compound & space group & system & theory & remark & result \\
\hline
B6As5Sb & Cm, monoclinic & -2% biaxial strain in the (001) plane & SCAN+rVV10 & - & directional harmonic mean hole mass ⟨1/mh*⟩⁻¹ 0.231 m0 \\
Ca2Al2S5 & P-3m1, trigonal & - & rSCAN & - & directional harmonic mean hole mass ⟨1/mh*⟩⁻¹ 0.773 m0 \\
RbLiWO4 & P31c, trigonal & - & PBEsol & doubtful & directional harmonic mean hole mass ⟨1/mh*⟩⁻¹ 3.534 m0 \\
FrAuCu2S2 & C2/m, monoclinic & - & BEEF-vdW & - & directional harmonic mean hole mass ⟨1/mh*⟩⁻¹ 0.825 m0 \\
ilmenite-type ZnSnO3 & R-3, rhombohedral & +1% uniaxial strain along [0001], other dimensions held & PBEsol & - & directional harmonic mean hole mass ⟨1/mh*⟩⁻¹ 2.462 m0; strain energy per atom 0.589 meV atom⁻¹; applied uniaxial stress (σ > 0 for tension) 2.098 GPa \\
Al5Ga3N8 & C222 & - & PBEsol & doubtful & directional harmonic mean hole mass ⟨1/mh*⟩⁻¹ 0.734 m0 \\
HgInTeI & P3m1, trigonal & -1.6% biaxial strain in the (0001) plane & rVV10 & - & directional harmonic mean hole mass ⟨1/mh*⟩⁻¹ 0.288 m0; strain energy per atom 2.277 meV atom⁻¹; mean biaxial stress (tension positive) -0.634 GPa \\
Ga3Al4P6As & R3m, rhombohedral & - & PBEsol & - & directional harmonic mean hole mass ⟨1/mh*⟩⁻¹ 0.270 m0 \\
Ta2NbPO10 & Cm, monoclinic & on the lattice of Ta2NbVO10 & PBEsol & - & directional harmonic mean hole mass ⟨1/mh*⟩⁻¹ 1.817 m0 \\
Pb3O4 & Pbam, orthorhombic & +1% uniaxial strain along [100] & SOGGA11 & - & directional harmonic mean hole mass ⟨1/mh*⟩⁻¹ 0.840 m0 \\
CF4 & Cmc21, orthorhombic & - & r2SCAN+D3(BJ) & doubtful & directional harmonic mean hole mass ⟨1/mh*⟩⁻¹ 7.846 m0 \\
Zr3GeO8 & I-42m & - & GLLB-SC & doubtful & directional harmonic mean hole mass ⟨1/mh*⟩⁻¹ 2.436 m0 \\
Na2TlInCl4 & Imma, orthorhombic & on the lattice of Na2TlInBr4 & PBEsol & doubtful & directional harmonic mean hole mass ⟨1/mh*⟩⁻¹ 2.003 m0 \\
ScInAl2N4 & P4/mmm & - & SCAN+rVV10 & doubtful & directional harmonic mean hole mass ⟨1/mh*⟩⁻¹ 0.558 m0 \\
MgHgZn3Se5 & Imm2, orthorhombic & - & r2SCAN & - & directional harmonic mean hole mass ⟨1/mh*⟩⁻¹ 0.347 m0 \\
In5AlP5Sb & Pmm2, orthorhombic & - & GLLB-SC & doubtful & directional harmonic mean hole mass ⟨1/mh*⟩⁻¹ 0.379 m0 \\
WMoS3Te & - & sheet & r2SCAN & - & directional harmonic mean hole mass ⟨1/mh*⟩⁻¹ 2.978 m0 \\
Mg2HfGeO6 & R3 & +2.4% uniaxial strain along [0001] & WC & - & directional harmonic mean hole mass ⟨1/mh*⟩⁻¹ 1.528 m0 \\
Cs2Cu2Cd2Se3S & Cm, monoclinic & +2.25% uniaxial strain along [100], other dimensions held & PBEsol & - & directional harmonic mean hole mass ⟨1/mh*⟩⁻¹ 1.206 m0; strain energy per atom 1.529 meV atom⁻¹; applied uniaxial stress (σ > 0 for tension) 0.762 GPa \\
Kr & P63/mmc, hexagonal & at 0.5 GPa & MS2 & - & directional harmonic mean hole mass ⟨1/mh*⟩⁻¹ 2.394 m0 \\
C4H3N3 & Pc, monoclinic & - & rVV10 & doubtful & directional harmonic mean hole mass ⟨1/mh*⟩⁻¹ 5.254 m0 \\
Sn2HfSiO6 & R3 & - & rev-vdW-DF2 & - & directional harmonic mean hole mass ⟨1/mh*⟩⁻¹ 0.503 m0 \\
Rb3KBe2Pb2 & Pm & - & r2SCAN & - & directional harmonic mean hole mass ⟨1/mh*⟩⁻¹ 1.105 m0 \\
W4S2Se5Te & P3m1, trigonal & - & LDA & - & directional harmonic mean hole mass ⟨1/mh*⟩⁻¹ 1.141 m0 \\